Simulation summary

amorphous SiO2 with 4.1 OH per nm², reaction O-[C4H12NSi]* + CoCp2 → O-Co(C5H5)* + [C4H12NSi]C5H5 (CoCp2 = bis(cyclopentadienyl)cobalt) at a full inhibitor layer of bis(dimethylamino)dimethylsilane (bound by SiMe2(NMe2)2 + H* → SiC4H12N* + C2H7N; 2.1 per nm²), less one molecule per cell,, 1.45 nm² cell, gas at 10 Pa by transition-state theory on optB88-vdW//r²SCAN+rVV10 (remark: not checked against measurements; from a constrained structure, not a true saddle; one patch of a glass that a learned potential made; the reference layer relaxed to a lower form; the slab has a lower form; with estimated vibrations) => log10 of the rate constant of the reaction from the adsorbed state in s⁻¹ (250 °C) -20.2